amorphous phase of In-Ga-Zn-O with 3:1:2 cation stoichiometry, Ga atom (bonded to 4 O; 2.81 Å from the defect) at an O vacancy holding one H (charge +1; as H on metal; the missing O was bonded to 2 In, 1 Ga and 1 Zn; nearest metals Zn at 1.8 Å, In at 2.0 Å, In at 2.1 Å, Ga at 2.8 Å and Ga at 3.5 Å) by HSE06 on r²SCAN geometries (remark: such values missed their lab check; a learned potential made the glass; the sign means little, as η is near 1) → ⁷¹Ga quadrupole coupling C_Q (eQV_zz/h) -14.4 MHz
ZrO2 in the polar orthorhombic Pca2_1 structure with Y replacing 3.12% and Sc replacing 3.12% of the cations, charge-balanced by vacancies on 1.56% of the O sites, no applied stress, random alloy modelled by one Zr30YScO63 SQS, single-domain, axis convention: 1 the longest axis, 3 parallel to P on the fluorite-referenced branch by DFT-r2SCAN (remark: not checked against measurements) → elastic stiffness C44 80 GPa, elastic stiffness C55 75 GPa, elastic stiffness C66 109 GPa